[r2SCAN meta-GGA] Ca2AuSi (P21/m): mean Bader basin volume (Ca) = 15.2 Å³, mean Bader basin volume (Au) = 36.1 Å³, mean Bader basin volume (Si) = 33.4 Å³
[r2SCAN meta-GGA] Sn4Ag2La3 (#12): mean Bader basin volume (La) = 24.8 Å³, mean Bader basin volume (Ag) = 23.6 Å³, mean Bader basin volume (Sn) = 31.7 Å³
[r2SCAN meta-GGA] Sn4Pd2Y3 (#12): mean Bader basin volume (Y) = 16.9 Å³, mean Bader basin volume (Pd) = 23.9 Å³, mean Bader basin volume (Sn) = 29.3 Å³
[r2SCAN meta-GGA] CuPt6Rh5 (#71): mean Bader basin volume (Rh) = 13.6 Å³, mean Bader basin volume (Pt) = 15.8 Å³, mean Bader basin volume (Cu) = 10.1 Å³